Calculated properties

According to r2SCAN+rVV10, the reaction Si-O + HCl → Si-Cl + H-O of one molecule with one Si-O bond in organosilicate glass (SiCOH) with one methyl group to each Si (modelled as Si22C22O33H66) (at one 1.65 Å bond picked for a low product, with the attacked Si bonded to 3 O and 1 C, and the leaving O to 2 Si at an angle of 128° to the bond, at the transition state) (remark: the glass is a bond-switching model) has a separation between the Si under attack and the departing O of 2.13 Å, a Si–Cl distance (attacked atom to the molecule's Cl) of 2.30 Å, a Cl(molecule)–H(transferred) distance of 2.03 Å and a r(leaving O···transferred H) of 0.99 Å.

According to PBEsol on HSE06 geometries, a Zr dopant on a Si site in beta-silicon nitride (charge -1, spin 1/2, about Cs symmetry, nucleus: Si with 4 N at 1.66 to 1.77 Å, 2.94 Å from the atom with the most spin) has a site spin magnetisation (Voronoi-cell integration) of 0.016 electrons.